Q: What does HSE06 on r2SCAN geometries give for the nearest metal to an H on metal at an O vacancy holding one H (charge -1; with two electrons trapped on metals) in amorphous In-Ga oxide (In:Ga = 1:5) (remark: such values missed their lab check; a learned potential made the glass; some sites may ionize in a larger cell; some sites include a lasting rearrangement of the glass; most sites are probably less stable than at charge +1)?
A: The average absolute value of e²qQ/h (C_Q) for ⁷¹Ga at 22 such sites occupied by gallium is 21.8 MHz, the lowest absolute value of e²qQ/h (C_Q) for ⁷¹Ga among 22 such sites occupied by gallium is 8.1 MHz, the ⁷¹Ga nuclear quadrupole coupling constant C_Q (largest absolute value, 22 sites with Ga in that position) is 38.9 MHz, the SD (1σ) of absolute ⁷¹Ga C_Q values (22 Ga sites) is 8.0 MHz, the site-averaged size of the nuclear quadrupole coupling constant C_Q of ⁷¹Ga over 11 sites with 3 O and 1 H neighbors is 22.3 MHz and the site-averaged size of the nuclear quadrupole coupling constant C_Q of ⁷¹Ga over 10 sites with 4 O and 1 H neighbors is 20.0 MHz.